Formula, System, Functional, Minimum N-Cu distance between adsorbate N and surface Cu [Å]
SiMe2(NMe2)2 adsorbed on bare Cu(111), "coverage 1.14 per nm², intact", rev-vdW-DF2, 2.41